HSE06 hybrid DFT predicts that As_{Te} (site 4 of 4) in a sheet of Se2Te2TiZr (sublattice concentration 1/12) (remark: doubtful: it includes the strain energy of another functional's geometry) has an energy of substitution of 1.0 eV.

r2SCAN meta-GGA gives Al_{Nb} in Nb2O5 (P-1, triclinic) (sublattice concentration 1/8) an energy of substitution of 4.2 eV.

r2SCAN+D3(BJ) gives vanadium at the scandium position in wolframite-type NbO4Sc (P2/c, monoclinic) (sublattice concentration 1/4) an energy of substitution of 3.5 eV.

r2SCAN meta-GGA gives Al_{Zn} (5-fold site) in Pt4ScSr2Zn3 (C222, orthorhombic) (sublattice concentration 1/9) an energy of substitution of -0.9 eV.

DFT (PBEsol) gives Ag_{Pd} in CuHfPd (P4/nmm, tetragonal) (sublattice concentration 1/8) an energy of substitution of 1.2 eV.

DFT (PBEsol) predicts that Sn_{Si} (site 2 of 3) in Ir3RuSi4Y2 (P-4m2, tetragonal) (sublattice concentration 1/16) has an energy of substitution of 1.6 eV.

DFT (PBEsol) gives Ni_{Co} in D019 Co3W (P63/mmc, hexagonal) (sublattice concentration 1/18) an energy of substitution of 0.0 eV.

r2SCAN meta-GGA gives Cu_{Pt} (next to 4 Pd and 8 Pt) in MoPdPt6 (P4/mmm, tetragonal) (sublattice concentration 1/24) an energy of substitution of 0.1 eV.